DFT results

We ran r2SCAN+rVV10 on Cs$_2$KSr$_2$Cl$_7$ (cesium potassium strontium chloride) in I4/mmm, no. 139 and found that its formation energy from the elements is -2.56 eV atom⁻¹. We ran r2SCAN+U on SrMg$_2$VF$_8$ (strontium magnesium vanadium fluoride) in Cmmm, no. 65 and found that its formation energy from the elements is -3.65 eV atom⁻¹. When Na2CuSiS4 in I-4 is calculated with r2SCAN, the formation energy from the elements is -0.93 eV atom⁻¹. We ran r2SCAN on the Rh-Ir-Ga compound RhIr$_4$Ga$_5$ in P4/mmm, no. 123 and found that its formation energy from the elements is -0.49 eV atom⁻¹.